Calculated properties

Formula  Symmetry  Theory  Modulus of rigidity (G) [GPa]  Young's modulus of elasticity [GPa]  Poisson's ratio σ  Mass per unit volume [g/cm3]  B [GPa]  Universal anisotropy index A^U  measured
Se4 Sn2 Zr1  #55  r2SCAN+rVV10  11.7  29.7  0.27  5.37  18.7  2.6  -
Ba2 F2 Se3 V1  #62  r²SCAN  20.0  51.7  0.29  5.02  40.5  0.33  -
Al5 Fe2  #194  r²SCAN  89.2  214  0.20  4.20  119  0.04  Al5 Fe2 (Cmcm): density = 3.963 g/cm³ (X-ray)
Ba1 S3 Sn1  #62  r2SCAN+rVV10  29.8  76.0  0.27  4.79  55.6  0.34  Ba1 S3 Sn1 (monoclinic): density = 4.14 g/cm³ (experimental)
Cu1 Ga1 Ti2  #123  r²SCAN  65.6  169  0.28  6.37  130  1.3  -
SrPd4In2Al  R-3m  r²SCAN  28.3  75.6  0.34  8.05  69.6  0.56  -
As2 Mn3 O2 Sr2  #139  r²SCAN  51.0  123  0.21  5.45  67.2  0.22  -
Cs1 N3 O4 S2  #14  r²SCAN  6.2  16.0  0.28  2.72  12.2  0.23  -
PrCu3Ru4O12  Im-3  r²SCAN  91.9  244  0.33  7.41  236  0.30  -
B4 Hf1 Mn1  #191  r²SCAN  204  471  0.16  8.64  223  0.32  -
TbCoGa  Pnma  r²SCAN  35.8  93.7  0.31  9.01  80.8  0.80  -
η-Ti3N2  -  r²SCAN  135  336  0.24  5.11  219  0.59  -
B2 Ga1 Mn2  #65  r²SCAN  106  253  0.19  6.72  127  0.87  -
Ca2 Li2 O10 Ta3  #139  r²SCAN  75.5  190  0.26  6.48  114  0.87  -
Cr3 O8 P2  #14  r2SCAN+U  45.9  120  0.31  3.75  103  0.99  -
Mg1 Sn1 Te2  #166  r2SCAN+rVV10  26.5  67.4  0.27  5.67  48.7  0.58  -
As4 Ba4 Zr1  #137  r2SCAN+rVV10  16.6  43.8  0.32  4.93  39.7  0.50  -
Na3LiP2O7  C2221  r²SCAN  28.7  73.1  0.27  2.72  53.1  0.50  -
Ag1 Ba2 O6 Te1  #87  r²SCAN  39.0  105  0.34  6.82  105  0.48  -
Ce1 Na2 Sb2 Se6  #12  r2SCAN+rVV10  18.8  47.0  0.25  4.92  29.3  0.88  -
Au1 C1 Sc2  #194  r²SCAN  44.9  119  0.32  7.41  112  0.23  -
Al2 Au4 Ti3  #164  r²SCAN  30.8  86.1  0.40  10.9  144  8.0  -
C8H8B2F4  #14  r2SCAN+rVV10  5.2  13.7  0.33  1.64  13.4  2.9  -
Ti2Rh2SbAs  Pm  r²SCAN  61.1  163  0.33  7.72  161  0.16  -